DFT results

Calculations on Mn$_2$Co$_2$NiRhGa$_2$ (space group P$\bar{4}$m2, #115) with r²SCAN yield a total magnetic moment per atom of 1.18 μB/atom.
Calculations on Sc$_5$Ge$_3$C (space group P6$_3$/mcm, #193) with r²SCAN yield a total magnetic moment per atom of 0.03 μB/atom.
Calculations on LaNi2Pt (space group R-3m) with r²SCAN yield a total magnetic moment per atom of 0.11 μB/atom.
Calculations on CsU2O6 (space group Imma) with r²SCAN+U yield a total magnetic moment per atom of 0.00 μB/atom.
With r²SCAN+U+rVV10, we obtain for PbVOBr$_4$ (space group C2, #5) a total magnetic moment per atom of 0.00 μB/atom.
With r²SCAN+U+rVV10, we obtain for NaCrGe$_2$Cl$_8$ (space group P$\bar{1}$, #2) a total magnetic moment per atom of 0.25 μB/atom.
With r²SCAN+rVV10, we obtain for Li3Y2NpTe6 (space group C2/m) a total magnetic moment per atom of 0.33 μB/atom.
With r²SCAN, we obtain for La$_3$Mg$_2$Pd$_6$ (space group Im$\bar{3}$m, #229) a total magnetic moment per atom of 0.11 μB/atom.
Calculations on VPt$_6$Zn (space group P4/mmm, #123) with r²SCAN yield a total magnetic moment per atom of 0.00 μB/atom.
Calculations on FeNiRh (space group I4mm, #107) with r²SCAN yield a total magnetic moment per atom of 1.65 μB/atom.
Calculations on Cr$_3$NiAs$_4$ (space group P2/m, #10) with r²SCAN yield a total magnetic moment per atom of 0.55 μB/atom.
Calculations on RbKFe$_2$Cl$_6$ (space group C2/c, #15) with r²SCAN+U+rVV10 yield a total magnetic moment per atom of 0.00 μB/atom.